Simulation summary

* bare Ir(111), ordered monolayer of the phosphonic acid C12H27O3P (R-PO(OH)2 → RPO3* + H2, R = dodecyl), 5.24 molecules per nm², 1 per cell: rev-vdW-DF2 (remark: not checked against measurements) work function of the uncoated surface 5.79 eV
* clean Al(111) single-crystal surface, ordered monolayer of the thiol C12H23F3S (R-SH → RS* + ½ H2, R = 12,12,12-trifluorododecyl), 4.15 molecules per nm², 2 per cell: optB88-vdW on rev-vdW-DF2 geometries (remark: not checked against measurements; noisy by about 0.05 eV) work function of the uncoated surface 4.21 eV